{"formula": "a shorted capacitor of polar (Pca21) Hf0.5Zr0.5O2 (001) between Mo(110) electrodes", "case": "8 cation planes thick, ordered alloy, bcc Mo strained to fit the film, abrupt single-domain model, polarization counted from cubic fluorite, with 1/2 O removed and 1/2 N added for each outermost cation at its top interface, polarized away from the top interface, at the interface that the polarization points away from", "xc": "r2SCAN+rVV10", "remark": "not checked against measurements", "largest outward offset of the film's O from its terminal cation layer [Å]": 1.53}